According to MEAM (force field), a (311)-oriented surface of L12 Ni₃Pt in Pm-3m (slab thickness = 6.5 Å) has a surface formation energy of 2.03 J/m².